Calculated properties

We ran PW91 on a neutral Al vacancy in GaAlN2 in P3m1 (36-atom cell) and found that its net spin moment of the cell is 3 μB and its largest spin moment on one atom is 0.672 μB.
We ran DFT-r2SCAN on Al2Ga2PSb3 in Amm2 and found that its hole mass (harmonic mean over directions) is 0.152 m_e.
When Li2Sn5 in P4/mbm is calculated with DFT-PBEsol, the formation energy is -0.24 eV/atom.
We ran SevenNet-l3i5 (machine-learned potential) on the (11-20) surface of MgInAlO4 in R3m (8.2 Å film) and found that its surface energy is 1.14 J/m2.
When a Ga_{Cd} center (next to 4 Te) in Mg2Cd2STe3 in Pmm2 (1 of 8 replaced) is calculated with DFT-r2SCAN (remark: doubtful), the substitution energy is 1.17 eV.
When In6Sb2AsP3 in P31m is calculated with PBE+D3 (remark: doubtful: it includes the strain energy of another functional's geometry), the energy of mixing from In2AsP and In2SbP in the P3m1 structure is -0.962 meV/atom.
When the (10-10) MnNbP2 surface in P-3m1 (thickness t = 5.7 Å) is calculated with DFT-PBE, the work function is 4.89 eV.
When the (001) C54 titanium digermanide surface (thickness t = 13.1 Å) is calculated with DFT-PBEsol, the work function is 4.13 eV.
We ran DFT (LDA) on a V_{K}^0 center (4-fold site) in K3TaO8 in I-42m (24-atom simulation cell, with respect to the elemental phases) (remark: doubtful: it includes the strain energy of another functional's geometry) and found that its formation energy is 4.43 eV.
We ran DFT-PBE on a film, in (110) orientation, of BN (boron nitride) (≈9 Å thick, B → Al substitution at the outermost B sites) and found that its electron affinity is 2.62 eV.
When a (010) slab of BiSeI (bismuth selenoiodide) in Pnma (thickness t = 8.4 Å) is calculated with DFT (LDA), the ionization energy is 5.96 eV. Experiment gives BiSeI (Pnma) an ionisation energy of 6.3 eV (approximate, BiOI contamination on sample surface).
When AgGaSeTe in Cm is calculated with DFT-PBEsol, the volume is 22.1 Å³/atom.